Compound; Symmetry; System; Theory; Result
RbLiBr2; Immm, orthorhombic; uniaxially strained by -0.75% along [100]; r2SCAN; "lowest optical phonon frequency at Γ (imaginary shown as negative) 26.37 cm-1; average electronic part of the relative permittivity 2.608; n_∞ (orientational average) 1.615"
Cd3ZnSe4; R3m, rhombohedral; -; r2SCAN; lowest optical phonon frequency at Γ (imaginary shown as negative) 28.17 cm-1